At the r2SCAN+rVV10 level, the neutral point defect Vac_{Mo} in ordered MoSe0.5S1.5 in P3m1 (Mo-rich) shows a defect formation enthalpy ΔHf of 6.7 eV.